DFT results

| crystal | symmetry | case | theory | remark | result |
|---|---|---|---|---|---|
| L12 Mn$_{3}$Ge | Pm$\bar{3}$m, No. 221 | - | LAK | doubtful | volume per atom 16 A^3/atom |
| Al$_{2}$InTi$_{3}$ | P4/mmm, No. 123 | - | PET-OMAD-S (machine-learned potential) | - | polycrystalline shear modulus in the Voigt-Reuss-Hill approximation 56.71 GPa; aggregate Young's modulus Y (VRH) 144.6 GPa; elastic stiffness c11 179.1 GPa; elastic stiffness c12 58.72 GPa; elastic stiffness c13 86.38 GPa; elastic stiffness c33 143.5 GPa |
| Pt | Fm-3m | +1.5% biaxial strain in the (111) plane | PET-OMAD-S (machine-learned potential) | - | E$_{strained}$ − E$_{unstrained}$ 4.879 meV per atom; direction-averaged in-plane stress σ$_{ip}$ (positive for tension) 3.493 GPa |
| ZnGa2SiN4 | I-42m | on the lattice of ZnGa2GeN4 | r2SCAN | - | static dielectric constant 10 |
| CuAl2-type In$_{2}$Ag | - | - | vdW-DF-cx | - | electronic DOS in a window of about ±0.2 eV centered on the Fermi energy 0.395 states/eV per atom |
| Hg$_{3}$Cd$_{3}$S$_{4}$Te$_{2}$ | P3m1, No. 156 | - | PET-OMat-S (machine-learned potential) | - | average lattice thermal conductivity at 300 K 0.831 W/mK; lattice thermal conductivity κ$_{⊥}$ (normal to c) at 300 K 0.943 W/mK; c-axis lattice thermal conductivity at 300 K 0.605 W/mK; mean κ$_{lat}$ of the monoisotopic crystal at T = 300 K 0.837 W/mK |
| TiWSe2Te2 | P3m1 | on the lattice of NbWSe2Te2 | r2SCAN+rVV10 | - | lowest q = 0 optical phonon frequency ν$_{opt}$ (minus sign if imaginary) 21.10 cm^-1 |
| Al5N4As | Imm2 | - | HSE06 | - | formation energy -1.1 eV/atom |
| Rh3Sn | Pm-3m | on the lattice of Ni3Sn | vdW-DF3-opt1 | - | electronic DOS in a window of about ±0.2 eV centered on the Fermi energy 0.785 states/eV per atom; ⟨v$_{F}$⟩ 4.081 10⁵ m/s |
| Sn$_{3}$Zn$_{2}$LiTi$_{6}$ | C2/m, No. 12 | - | PBEsol | - | volume per atom 17 A^3/atom |
| SrMn2Sb2 | P-3m1 | +1% biaxial strain in the (0001) plane | HSE06 | not the ground state; doubtful: it relaxed to a cell whose proportions differ from the given one's by over 8% | volume per atom 30 A^3/atom |
| Mn4Pd4BiSb3 | P-43m | - | r2SCAN | - | net magnetization 1.4 μ_B/atom |
| OsLaH$_{6}$ | R$\bar{3}$m, No. 166 | - | SCAN+rVV10 | - | calculated E$_{g}$ 0.0 eV |
| ZnCu$_{2}$SiSe$_{2}$Te$_{2}$ | Fmm2, No. 42 | - | PET-OMAD-S (machine-learned potential) | - | volume per atom 23 A^3/atom |
| GaZn$_{2}$AgSe$_{4}$ | I$\bar{4}$2m, No. 121 | [110] axis strained by +2.4%, remaining dimensions unchanged | r2SCAN | - | lowest q = 0 optical phonon frequency ν$_{opt}$ (minus sign if imaginary) 47.34 cm^-1 |
| GaNi$_{4}$Fe$_{3}$ | P4/mmm, No. 123 | - | PBEsol | - | compression modulus 200 GPa |